formula; space group; system; method; remark; theoretical electronic band gap [eV]; lab value
Ag2S3Sb(010) surface; Imm2; 11.8 Å film; LDA; doubtful: the cell's symmetry or starting geometry may have kept it from a lower structure; 0.0; -
AgCs3O; P63/mmc; -; RS-DDH; -; 2.6; -
Cl5Fr2MoO; I4mm; -; HSEsol; -; 2.6; -
Ca3Ge4Zn2; C2/m; -; HSE06; -; 0.0; -
In4N5Sc; -; (100)-oriented slab, about 7 Å thick ({310} on the underlying cubic axes), with Y for the outermost In; HSE06; -; 1.2; -
Cd4HgS3Se2(010) surface; Imm2; 10.5 Å film; r²SCAN; -; 1.4; -
RbLiO; Pnma; -; LDA; -; 2.4; -
Cd3ZnTe4; Pmc21; (110) surface, 8.6 Å film; HSE06; -; 2.3; -
Ga3Al2P4Sb; Imm2; (010) surface, 7.9 Å film; HSE06; -; 1.2; -
AgCuNiSn; Ama2; (010) surface, 4.5 Å film; HSEsol; -; 0.0; -
Mg3BN3 (magnesium boronitride); P63/m; (0001) face, 6.7 Å film; sX-LDA; -; 2.6; -
Cl4Cu2KLi(001) surface; I222; 8.0 Å film; HSE06; -; 4.1; -
Cl6CsLiSn(11-20) surface; P312; 9.8 Å film; HSE06; -; 2.9; -
AuPd2Ta; Fmmm; -; HSE06; -; 0.0; -
MoRu3Al2; P4/mmm; (110) surface, 6.3 Å film; HSE06; -; 0.0; -
Ti2Ag3Al3; Pmmm; -; PBEsol+DMFT; -; 0.0; -
BCoNi2; P1; -; HSE06; -; 0.0; -
Fe2NiPd(100) surface; I4/mmm; 5.4 Å film; HSEsol; -; 0.0; -
LaPTe; -; (010)-oriented slab, about 8 Å thick (on the ordered crystal's own axes), with Se for the outermost Te; optB88-vdW; doubtful: the gap is so narrow that the bands may be crossed or inverted; 0.1; -
B11 AuTi; -; -; LDA; -; 0.0; -
As2MoSc6; P-62m; -; r²SCAN; -; 0.0; -
Fe2La2NP2(110) surface; C2/m; 10.4 Å film; HSE06; -; 0.0; -
Ni2PtF8; C2/m; -; PBEsol; not the ground state; 0.5; -
ZrNbNO3; P21; (100) surface, 5.0 Å film; HISS; -; 4.2; -
IrSiZr(100) surface; Pnma; 9.8 Å film; HISS+SOC; -; 0.0; bulk IrSiZr (C37 (Co2Si type), Pnma): band gap 0 eV (a metal, no gap)
C6Co2NP5Sr6; Pm; -; HSE06; -; 0.8; -
MgPd2Zr(110) surface; P4/mmm; 9.1 Å film; HSEsol; -; 0.0; -
Cs2PdTe2; Pbam; -; HISS; -; 1.9; -
Al5Se8; -; (001) film, about 10 Å thick, with Te for the outermost Se; LDA; -; 0.0; -
HfAuAg; P4/nmm; (100) surface, 6.9 Å film; HISS+SOC; -; 0.0; -
Cd2SnPbAs2Sb2; C2; -; AM05; -; 0.0; -
PdSn4; P4/nbm; -; HSE06; -; 0.0; -